Computed values

With r²SCAN, we obtain for ruthenium dissolved at low concentration in Hf3BN2 (Immm) a heat of solution of Ru on Hf's site of 3.32 eV, a heat of solution of Ru on Hf's site at saturation of 4.71 eV and a change of volume by one atom of Ru on Hf's site of -3.4 Å³.